formula	symmetry	case	theory	result
NaH	Fm-3m	(001) surface, 21.5 Å film	PET-MAD-S 1.6+D3(BJ) (machine-learned potential)	surface energy 0.41 J/m²
WC-type NbN	P-6m2	(11-20) surface, 7.4 Å film	DFT-r2SCAN	density of states within about 0.2 eV of the Fermi level 0.515 states/eV per atom
(001) Al2CoNi surface	P21	d_slab = 4.6 Å	DFT-PBE	density of states within about 0.2 eV of the Fermi level 0.750 states/eV per atom
(010) ordered Sn0.5Ge0.5N surface	Ima2	d_slab = 7.8 Å	DFT-PBEsol	ionization energy 4.72 eV